Compound; Space group; System; Functional; Remark; Result
EuSe2 (europium diselenide); P4/nmm; -; r2SCAN meta-GGA; -; energy of formation -1.58 eV/atom
carbon-doped GaAs with a dopant concentration of 10^20.7 cm⁻³, annealed at 550 °C after growth at 720 °C, an anion share of 0.75 and a hydrogen pressure of 10^−1 bar; -; -; VASP (PBEsol); -; "log10 of the holes per cm³ 19.46; acceptor level 0.0202 eV; log10 of the compensating charge per cm³ 20.2; supersaturation 1.84 eV"
beta-MgPd3; Pm-3m; interstitial H; r2SCAN meta-GGA; -; "binding energy of one added H atom 0.42 eV; volume that one added H atom takes up 2.8 Å³; change of the cell's net moment with one H atom added 0.00 μB"
Hf4 Na1 P5; R-3m; (0001) surface; r2SCAN meta-GGA; -; work function 1.65 eV
monoclinic LaPt2Ge2; P2_1/c; (001) surface; RPBE; -; "adsorption energy of C by RPBE 2.91 eV; adsorption energy of CH3 by RPBE 0.91 eV; adsorption energy of C less that of CH3 by RPBE 2.00 eV"
Al8 Cu4 Zr1; I4/mmm; -; BEEF-vdW; -; "density 4.80 g/cm³; states at Fermi level 0.35 per eV per atom"
Cl2 Mo2 Se1; Cmcm; -; r²SCAN+rVV10; -; computed band gap 1.06 eV
c-GaN with 10^16.3 cm⁻³ of Mg incorporated during growth (1200 °C, anion share 1, 10^−1 bar hydrogen) and a subsequent anneal at 900 °C; -; -; VASP (PBEsol); hydrogen from H2 or its compound with the anion, whichever gives it the lower chemical potential; acceptor level 0.127 eV